ordered W0.5Mo0.5S2 [P-6m2], conduction-band electrons | HSE06 + spin-orbit coupling | peak τ-scaled power factor σS²/τ at room temperature: 15 ×10¹⁰ W/(m K² s) | peak τ-scaled power factor σS²/τ at 600 K: 44 ×10¹⁰ W/(m K² s) | peak τ-scaled power factor σS²/τ at 900 K: 71 ×10¹⁰ W/(m K² s)